First-principles data

alpha-cristobalite SiO2 (101) surface carrying 4.9 × 10¹⁴ single silanols/cm², band of the bend of OH bonded to Si and Zr (mixed with the bend of OH bonded to Si; Si-O stretch of OH bonded to Si; one mode per cell) at the reacting site before the step Zr-O-H* + HfCl4 → Zr-O-HfCl3* + HCl (earlier: ZrCl4 binds at O-H and loses Cl as HCl, then H2O replaces the grafted group's Cl with OH, releasing HCl (three times)), A_cell = 1.6 nm² by r²SCAN+rVV10 (remark: not checked against measurements) => IR intensity per cell with the field normal to the surface 7.6 km/mol